DFT results

CaAgSb [P6_3mc] by HSE06 => calculated direct band gap 1.209 eV
Sr3GaO [Pm-3m] by HSE06 (remark: without LO-TO splitting) => highest-frequency Γ mode without LO–TO splitting 237 cm⁻¹